DFT results

Within HSE, vacant O site near the junction of SiO₂ with the (110) surface of Si (at a depth of 3.5 Å in amorphous SiO₂ from interface 1, 2-fold coordinated by Si) (remark: one site in one model; one charge is only metastable; this method missed its lab check) is found to have a +1/0 trap level above the silicon valence band edge of -1.76 eV, an E_CBM(Si) − ε(+1/0) of 2.89 eV, a (+1/0) charge transition level above the VBM of amorphous SiO₂ of 1.77 eV and a trap depth below the conduction band of amorphous SiO₂, +1/0 transition of 5.70 eV. V_O near the interfaces of a HfO₂/SiO₂ bilayer on Si(110) (1.0 Å into the amorphous SiO2 from interface 2, the first interface of SiO2 with HfO2, at a site bonded to 2 Hf + 1 Si) was studied in r²SCAN (remark: one site in one model; one charge is only metastable; includes a wider rearrangement of the stack; the same calculation in HSE06 missed its lab check), where its +2/+1 trap level above the silicon valence band edge equals -0.06 eV and its +2/0 trap level above the silicon valence band edge equals -0.31 eV. Within HSE, vacant N site near the junction of Si₃N₄ with the (111) surface of Si (at a depth of 3.6 Å in amorphous Si₃N₄ from interface 2, 3-fold coordinated by Si) (remark: one site in one model; a metastable level; the glass itself may hold the carrier; the carrier is trapped on other atoms nearby; not converged with the cell's size; this method missed its lab check) is found to have a +3/+2 trap level above the silicon valence band edge of 0.05 eV, an E_CBM(Si) − ε(+3/+2) of 1.07 eV, a (+3/+2) charge transition level above the VBM of amorphous Si₃N₄ of 1.38 eV, a trap depth below the conduction band of amorphous Si₃N₄, +3/+2 transition of 3.06 eV, a 0/-1 trap level above the silicon valence band edge of 1.01 eV and an E_CBM(Si) − ε(0/-1) of 0.12 eV. vacant O site near the junction of Si₄O₅N₂ with the (001) surface of Si (at a depth of 3.4 Å in amorphous Si₄O₅N₂ from interface 2, 2-fold coordinated by Si) was studied in HSE (remark: one site in one model; one charge is only metastable; this method missed its lab check), where its +2/0 trap level above the silicon valence band edge equals -0.54 eV, its E_CBM(Si) − ε(+2/0) equals 1.66 eV, its (+2/0) charge transition level above the VBM of amorphous Si₄O₅N₂ equals 1.78 eV, its trap depth below the conduction band of amorphous Si₄O₅N₂, +2/0 transition equals 4.22 eV, its +1/0 trap level above the silicon valence band edge equals -1.18 eV and its E_CBM(Si) − ε(+1/0) equals 2.31 eV. Within HSE, a near-interface O vacancy with incorporated H in the HfO₂/Si(001) stack (0.3 Å into the amorphous HfO2 from interface 1, the upper (001) face of Si against HfO2) (remark: one site in one model; a metastable level; this method missed its lab check) is found to have a 0/-1 trap level above the silicon valence band edge of 0.62 eV.